First-principles data

HSE06 hybrid DFT predicts that YBiO2I2 [P4mm, no. 99] has a theoretical least direct gap of 3.12 eV.